CuPtCo [Imm2] / r2SCAN / cell volume per atom 12.8 Å³/atom
tetragonal ZrO₂ / PBEsol / static k value 51.8; vs observed: static permittivity 26 (tetragonal, ceramic, 298 K, at 100 kHz)
NiAuCo [I4mm] / SCAN / calculated Eg 0.00 eV
InCsO₂ [R3m] / TM / CBM effective mass 0.30 m0
Te [P3₁21] / r2SCAN / calculated smallest direct gap 0.598 eV; vs observed: band gap 0.33 eV (298 K)
VPt3Zn2 [P4/mmm] / HSE06 (remark: without LO-TO splitting) / top zone-centre optical mode 283 cm⁻¹
rhombohedral Ni₃C, uniaxial [112̄0] strain of +2% / PBEsol / cell volume per atom 9.5 Å³/atom
HgCd₃SeTe₃ [R3m] / optB86b-vdW (remark: doubtful: it includes the strain energy of another functional's geometry) / formation enthalpy -0.32 eV/atom
B19 IrMo, ε = -3% along [001], all other strain components zero / r2SCAN (remark: without LO-TO splitting) / top zone-centre optical mode 249 cm⁻¹
SnTiSe₄ [P222₁] / PBEsol / cell volume per atom 28.2 Å³/atom
Ti3FeAl4 [P4/mmm], on the lattice of Mn3FeAl4 / PBEsol / lowest q = 0 optical phonon frequency ν_opt (minus sign if imaginary) 149.6 cm⁻¹
Sn₂Mo [I4/mcm] / r2SCAN / ab-plane electron-phonon resistivity at room temperature 21.82 uOhm cm / phonon-limited electrical resistivity ρc at room temperature 30.91 uOhm cm / electron-phonon coupling constant λ 0.182 / electron mean free path λ (300 K) 12.37 nm
RbBaSb [P63/mmc] / HSE06 / calculated Eg 0.45 eV
InMnAgS₃ [P1] / PET-OMat-S (machine-learned potential) / bulk modulus 54 GPa
CuAu₂ [C2/m] / vdW-DF-C09 (remark: doubtful: it relaxed to a cell whose proportions differ from the given one's by over 8%) / cell volume per atom 15.2 Å³/atom
Ti₂Zr₃NbN₆ [P3̄m1] / PBEsol / formation enthalpy -1.77 eV/atom